formula; symmetry; case; experiment; functional; remark; result
NaAg3SiSe4; P-43m, no. 215; constrained to the NaAg3TiSe4 lattice; -; HISS; -; calculated Eg^dir 1.698 eV
CsHF; C2/m, no. 12; +1.5% uniaxial deformation along [100], cell otherwise fixed; -; DFT (PBEsol); without LO-TO splitting; top zone-centre optical mode 4004 cm^-1
PtPbSeTe; Amm2, no. 38; -; -; optB88-vdW; -; density of states N(E) averaged over approximately EF ± 0.4 eV 0.557 states/eV per atom
ordered ZnSe0.75S0.25; P-43m, no. 215; -; -; vdW-DF3-opt2; -; formation energy from the elements -0.7 eV per atom
AlSb; F-43m; +1.5% shear strain between [110] and [001]; -; optB88-vdW; -; lowest zone-center optical phonon frequency (negative if imaginary) 304.7 cm^-1
AuAlSe2; R-3m, no. 166; -; -; TASK; -; hole conductivity effective mass (directional harmonic mean) 0.522 m_0
ZrV2C2; R-3m, no. 166; -; -; vdW-DF-cx; -; volume per atom 12 Å^3/atom
Cd2Zn2S3Se; Pm, no. 6; -; -; DFT (PBEsol); -; electron effective mass m* 0.13 m_0
Hf4GaC2Se; P-6m2, no. 187; -; -; DFT (PBEsol); -; volume per atom 16 Å^3/atom
TiNbSe4; P2/m, no. 10; (001)-plane biaxial strain: -2%; -; r²SCAN+D3(BJ); -; "density of states N(E) averaged over approximately EF ± 0.2 eV 0.444 states/eV per atom; elastic strain energy 8.223 meV/atom; average of the two in-plane principal stresses (tension taken as positive) -3.195 GPa"
Hf2Al; P-62m, no. 189; -; -; r2SCAN meta-GGA; -; volume per atom 20 Å^3/atom
TiNbNi; I4mm; -; -; SevenNet-0 (machine-learned potential); -; formation energy from the elements -0.2 eV per atom
MnHgSeTe; Cm; -; -; r2SCAN meta-GGA; -; bulk modulus 44 GPa
CdO; Pm-3n; -; CdO (Fm-3m): smallest direct gap 2.35 eV (295 K); PBE0; -; calculated Eg^dir 2.281 eV
TaZrN; P4/nmm, no. 129; -; -; r2SCAN meta-GGA; -; lowest zone-center optical phonon frequency (negative if imaginary) 89.45 cm^-1
Bi4O2S2TeSe; Cm; -; -; r²SCAN+D3(BJ); -; volume per atom 25 Å^3/atom
BeMg3S4; I-42m, no. 121; -; -; DFT (PBEsol); without LO-TO splitting; top zone-centre optical mode 504 cm^-1
SiH; P-3m1, no. 164; -; -; PBEsol on HSE06 bands + SOC; -; hole mobility along the c axis at 300 K 6.459 cm² V⁻¹ s⁻¹
wurtzite MgSe; P6_3mc, no. 186; -; -; AM05; doubtful: it includes the strain energy of another functional's geometry; ΔE relative to the NiAs-type structure 16.99 meV/atom
Ti4Ru3Al; P4/mmm, no. 123; -; -; DFT-LDA; -; calculated energy band gap 0.0 eV
RhCuTe4; P2/m, no. 10; -0.8% uniaxial strain parallel to [100]; -; r2SCAN meta-GGA; -; volume per atom 26 Å^3/atom
Cu2MnSiSe4; I-42m, no. 121; constrained to the Cu2CdSiSe4 lattice; -; PBEsol+U+SOC; -; "maximum site-projected spin moment 4.548 Bohr magnetons; maximum absolute site-resolved orbital moment m_orb 0.007 Bohr magnetons"
CuZr3N; Pmmm, no. 47; -; -; MACE-MPA-0 (machine-learned potential); -; volume per atom 17 Å^3/atom
CaNiSiGe2; I4mm; -; -; AM05; -; volume per atom 17 Å^3/atom
MgIrCuAl; F-43m, no. 216; -; -; MS2; -; formation energy from the elements -0.4 eV per atom
Lu2HfZrN2O4; C2, no. 5; -; -; DD-RSH-CAM+SOC; -; calculated Eg^dir 4.861 eV
MgSc2Te4; R-3m, no. 166; -; -; DFT-LDA; doubtful: it includes the strain energy of another functional's geometry; formation energy from the elements -1.1 eV per atom
Ba2OBrI; C2/m, no. 12; -; -; SevenNet-l3i5 (machine-learned potential); without LO-TO splitting; top zone-centre optical mode 393 cm^-1
D022 WNi3; -; -; -; PBEsol+SOC; -; density of states N(E) averaged over approximately EF ± 0.2 eV 0.680 states/eV per atom
CsClF6; R-3m, no. 166; -; -; r²SCAN+rVV10; -; volume per atom 17 Å^3/atom
CdSiPAs; I2_12_12_1, no. 24; -; -; r2SCAN meta-GGA; -; bulk modulus 76 GPa
ScAsS4; P-1, no. 2; -; -; HSE06+D3(BJ); -; calculated energy band gap 2.1 eV